{"compound": "cubic intermetallic Ti2VAu", "space_group": "Fm-3m", "method": "DFT-r2SCAN", "magnetic moment per atom [μ_B/atom]": 0.3}
{"compound": "hexagonal yttrium palladium arsenide (YPdAs)", "space_group": "P-62m", "method": "DFT-PBE", "magnetic moment per atom [μ_B/atom]": 0.0}